Simulation summary

When Tl (space group Fm-3m) (r2SCAN-optimized geometry) is calculated with HSE06 + Boltzmann transport with a constant mean free path (remark: not checked against measurements; the lattice has imaginary phonons at 295 K in one or more functionals), the three-axis average of the transverse orbital MR at a field-mean free path product of 100 T nm is 0.67 %, the three-axis average of the transverse orbital MR at a field-mean free path product of 1000 T nm is 18 %, the longitudinal orbital magnetoresistance Δρ/ρ at Bℓ = 100 T nm, averaged over three axes is 0.35 % and the longitudinal orbital magnetoresistance Δρ/ρ at Bℓ = 1000 T nm, averaged over three axes is 7.8 %.
When an Al atom (bonded to 6 O at 1.81 to 2.14 Å; 1.9 Å into the amorphous Al2O3 from the interface at the Si face (0001) of 4H-SiC) in a stack of Al$_2$O$_3$ on (0001)-oriented SiC (4H polytype) is calculated with PBEsol ΔSCF on HSE06 geometries (remark: atoms' shifts narrowly missed their lab check; one small model of the interface; the frozen core made Al's shifts 12% off in test molecules), the Al 2p core-level shift with respect to the mean binding energy in the a-Al$_2$O$_3$ interior is -0.88 eV, the initial-state Al 2p CLS (vs. a-Al$_2$O$_3$ interior average) is -0.70 eV and the total minus initial-state Al 2p core-level shift (both relative to the mean line inside the amorphous Al$_2$O$_3$) is -0.18 eV.
We ran r2SCAN meta-GGA on an unsupported (100) film with a thickness of 0.52 nm, made of NbAs (space group I4$_1$md) (3 monolayers) (remark: magnetic here, unlike the bulk, perhaps spuriously) and found that its relaxed interlayer distance between layers 1 and 2 from the top is 1.712 Å and its relaxed interlayer distance between layers 2 and 3 from the top is 1.712 Å.
When dicarbonyl(cyclopentadienyl)(ethyl)ruthenium adsorbed on a full inhibitor layer of acetylacetone (enol) (bound by Hacac + NH2* → C5H7O2* + NH3; 3.4 per nm²) on amorphous Si$_3$N$_4$ film surface with NH$_2$ and NH site densities of 4.3 and 4.3 nm⁻², respectively (supercell area 1.16 nm², p$_{gas}$ = 10 Pa) is calculated with transition-state theory on optB88-vdW//r²SCAN+rVV10 (remark: not checked against measurements; one patch of a glass that a learned potential made; the slab has a lower form; with estimated vibrations), the log10 of the equilibrium fractional coverage by the intact molecule at 250 °C, ignoring reactions is -6.9.
We ran r²SCAN+rVV10 on the reaction Si-C + HF → Si-F + H-C of one molecule with one Si-C bond in hydrogenated amorphous silicon carbide (SiC:H) with 42% H (modelled as Si40C44H60) (at one 1.92 Å bond picked as typical, with the attacked Si bonded to 4 C, and the leaving C to 2 H and 2 Si at angles of 103°, 109° and 120° to the bond, at the transition state) (remark: the glass is a bond-switching model; the highest of 2 saddles) and found that its QTAIM charge of the attacked Si center is 2.57 e, its atoms-in-molecules (AIM) net charge of the leaving carbon is -0.71 e, its Bader charge of the molecule-derived F is -0.83 e and its net Bader charge on the transferring H is 0.04 e.
When the elementary step BH$_3$* + Cl* ⟶ BH$_2$* + HCl* on Cl-precovered Rh(111) at 4.0 Cl per nm² (lateral cell area: 1.01 nm²) is calculated with RPBE//rev-vdW-DF2 (remark: only an estimate, as no saddle converged; the top lies below the separated reactants or products), the ΔE‡ from the separately adsorbed reactants is 0.77 eV.
When the gas-phase reaction Ti(SiH3)Cl3 → Ti(SiH3)Cl2 + Cl is calculated with r²SCAN-D4//PBE0-D3(BJ), the bond-breaking enthalpy at 298 K is 443.3 kJ mol⁻¹.
We ran transition-state theory on rev-vdW-DF2//r²SCAN+rVV10 on the reaction O-H* + MoO2Cl2 → O-MoO2Cl* + HCl at a full inhibitor layer of butylphosphonic acid (bound by BuPO3H2 + OH* → PC4H10O3* + H2O; 3.4 per nm²), less one molecule per cell, on amorphous MoO$_3$ slab with a surface OH density of 4.1 per nm², modeling the native oxide on molybdenum (supercell area 1.46 nm², p$_{gas}$ = 10 Pa) (remark: not checked against measurements; from a constrained structure, not a true saddle; one patch of a glass that a learned potential made; the products lie above the transition state; the reference layer relaxed to a lower form; with estimated vibrations) and found that its activation energy of the reaction from the adsorbed state, from the local Arrhenius slope at 400 °C is 0.66 eV, its log k (base 10, k in s⁻¹) for the surface reaction from the adsorbed state at 400 °C is 8.3 and its log10 of the reaction probability at 400 °C is -5.9.
We ran HSE06 on r²SCAN geometries on an O atom (bonded to 1 Ga and 3 Zn; 3.40 Å from the defect) at interstitial H (charge +1; as a hydroxyl; nearest metals Zn at 2.4 Å, In at 2.7 Å, In at 2.7 Å, In at 2.7 Å and Ga at 3.4 Å) in amorphous In-Ga-Zn oxide (In:Ga:Zn = 3:1:2) (remark: such values missed their lab check; a learned potential made the glass) and found that its ¹⁷O quadrupole coupling C_Q (eQV_zz/h) is -0.90 MHz.
We ran ωB97M-V//ωB97X-D3(BJ) on the gas-phase dissociative electron attachment e⁻ + SiH(NHtBu)2 → Si(NHtBu)2 + H⁻ (remark: not checked against measurements) and found that its minimum energy thermochemically required for the reaction at 0 K is 0.82 eV.
When a Ga atom (bonded to 3 Cl, and to 2 O of the surface) of intact adsorbed GaCl3 on pristine am-InGaZnO$_4$ surface (adsorbate coverage of 0.86 per nm²) is calculated with r²SCAN ΔSCF on r²SCAN+rVV10 geometries (remark: its lab check passed, but had no case like this; one small patch, and a learned potential made the glass; partly dissociated, with a bond stretched by over 18%), the Ga 2p3/2 chemical shift referenced to the substrate's own Ga 2p3/2 line is 1.01 eV, the initial-state contribution to the substrate-referenced gallium 2p3/2 binding-energy shift is 0.85 eV and the final-state contribution to the Ga 2p3/2 core-level shift relative to the substrate peak is 0.16 eV.
When Au on Si's site in α-quartz SiO2 (space group P3221) (net spin 2 μB at charge +1 and 1 μB at charge 0) is calculated with DD-r²SCAN (remark: such values missed their lab check), the luminescence band width at 0 K for capture of an electron by the defect with charge +1 is 0.56 eV and the emission FWHM at 0 K for hole capture in charge state 0 is 0.54 eV.
When the 180° polarization domain wall on (10-10) in wurtzite-structure ZnO (zigzag polarity-inversion boundary (IDB*), +4% strain along both axes perpendicular to the polar axis) is calculated with r²SCAN+rVV10 (remark: not checked against measurements), the domain wall formation energy per unit area is 130.1 mJ/m², the DW migration barrier (whole wall, one step) is 113.8 mJ/m² and the polarization change from one side of the DW to the other is 133.6 μC/cm².
When the gas-phase dissociation SiCl2(SMe)⁺ → SiCl(SMe) + Cl⁺ is calculated with ωB97M-V//ωB97X-D3(BJ) (remark: not checked against measurements), the 0 K dissociation energy is 8.70 eV.
When body-centered cubic Mo (r2SCAN-optimized geometry) is calculated with LAK + Boltzmann transport with a constant mean free path (remark: not checked against measurements), the three-axis average of the transverse orbital MR at a field-mean free path product of 100 T nm is 0.69 %, the three-axis average of the transverse orbital MR at a field-mean free path product of 1000 T nm is 26 %, the longitudinal orbital magnetoresistance Δρ/ρ at Bℓ = 100 T nm, averaged over three axes is 0.052 % and the longitudinal orbital magnetoresistance Δρ/ρ at Bℓ = 1000 T nm, averaged over three axes is 1.2 %.
We ran r2SCAN meta-GGA on an unsupported (100) film with a thickness of 0.45 nm, made of NiSi$_2$ (space group Fm-3m) (3 atomic layers, Si-terminated on both sides, T = 300 K, transport along [011]) (remark: not checked against measurements) and found that its ballistic conductance divided by width (G$_b$/W) is 8.75 G₀/nm, its Sharvin conductance per unit cross section G$_{Sh}$/A is 1.51 ×10¹⁵ S/m², its (G$_{bal}$/A)/(G$_{bal}$/A)_bulk is 2.74 and its fraction of bulk conductivity at the same constant scattering time is 3.91.